Cr<sub>3</sub>Te<sub>2</sub>O<sub>10</sub> (space group P-1, No. 2) by r2SCAN meta-GGA -> largest on-site spin moment 2.760 μ_B